Calculated properties

When IrRh2Pt [P4/mmm] is calculated with HISS, the electronic DOS in a window of about ±0.4 eV centered on the Fermi energy is 0.764 states/eV per atom. When Sb substituting for Si (site 3 of 3) in Co2Ni3Si10 [I4/mmm] (5% Sb) is calculated with r2SCAN, the electronic DOS in a window of about ±0.4 eV centered on the Fermi energy is 0.173 states/eV per atom. We ran r2SCAN+SOC on SrV3O8 [C2/m] and found that its electronic DOS in a window of about ±0.4 eV centered on the Fermi energy is 0.141 states/eV per atom, its highest spin moment of any atom is 0.896 Bohr magnetons and its highest atom-resolved orbital moment mL in absolute value is 0.009 Bohr magnetons. We ran r2SCAN on Cd4SnS3Te2 [Cm] and found that its electronic DOS in a window of about ±0.4 eV centered on the Fermi energy is 0.154 states/eV per atom. When Pb substituting for Bi (site 2 of 2) in La4Bi3Te [I4/mmm] (16.7% Pb) is calculated with rVV10, the electronic DOS in a window of about ±0.4 eV centered on the Fermi energy is 0.317 states/eV per atom. When Pt substituting for Sn in D019 Fe3Sn [P63/mmc] (1 in 6) is calculated with PBEsol, the electronic DOS in a window of about ±0.4 eV centered on the Fermi energy is 0.818 states/eV per atom, the spin polarisation of the electronic states near the Fermi level is -9.29 % and the highest spin moment of any atom is 2.247 Bohr magnetons. When P substituting for S (site 1 of 4) in W3SnS4Se4 [Pm] (1 in 8) is calculated with r2SCAN, the electronic DOS in a window of about ±0.4 eV centered on the Fermi energy is 0.300 states/eV per atom. When Mn substituting for Cu in LuCuAs2 [P4/nmm] (1 in 8) is calculated with r2SCAN, the electronic DOS in a window of about ±0.4 eV centered on the Fermi energy is 0.194 states/eV per atom, the spin polarisation of the electronic states near the Fermi level is 7.74 %, the total spin moment ms of the cell is 4.537 Bohr magnetons and the highest spin moment of any atom is 3.906 Bohr magnetons. We ran SG4 on VTa2NbC4 [R-3m] and found that its electronic DOS in a window of about ±0.4 eV centered on the Fermi energy is 0.382 states/eV per atom. When a neutral Rh vacancy (site 2 of 4) in kingstonite (Rh3S4) [C2/m] (42-atom cell) is calculated with HSE06, the electronic DOS in a window of about ±0.4 eV centered on the Fermi energy is 0.250 states/eV per atom. When the neutral Cs self-interstitial in CsRbHgF6 [P3m1] (27-atom cell) is calculated with HSE06, the electronic DOS in a window of about ±0.4 eV centered on the Fermi energy is 0.528 states/eV per atom. We ran r2SCAN+rVV10 on Pt substituting for Zr in 1T-ZrTe2 [P-3m1] (1 in 9) (remark: doubtful) and found that its electronic DOS in a window of about ±0.4 eV centered on the Fermi energy is 0.271 states/eV per atom.